First-principles data

Compound	Space group	Theory	Elastic Debye temperature [K]	experiment
ZnSiN2	P3m1	GGA-PBEsol	672.6	-
Fr2CuAgS3O	Cm	HISS	99.42	-
Cu2ZnBr4	I-42m	vdW-DF-cx	151.5	-
RhCu2Al4	Cmmm	r²SCAN	545.5	-
hexagonal close-packed Mn	-	r²SCAN	539.8	Mn (cubic (complex), I-43m): Debye temperature = 410 K (calorimetric)
NaLaGeO4	P4/nmm	GGA-PBEsol	473.8	-
ordered Sc0.2Al0.8N	I4/m	GGA-PBEsol	1078	-
ZnAl3	P-6m2	GGA-PBEsol	308.0	-